r²SCAN+D3(BJ) gives a two-dimensional (2D) nanosheet of GaInSeTe (bilayer, 180° twist, Se on top of In) (remark: doubtful) an EA of 4.50 eV. optB88-vdW predicts that a two-dimensional (2D) nanosheet of calcium chloride (untwisted bilayer, Cl over a subsurface Cl site of the other layer) has an EA of 2.68 eV. rev-vdW-DF2 gives HfSTe (C2/m) an electronic DOS in a window of about ±0.4 eV centered on the Fermi energy of 0.184 states/eV per atom. DFT (PBE) gives Co2NiPtCu4 (P4mm) (2 + 2 superlattice) an atomic volume of 12.1 A^3/atom.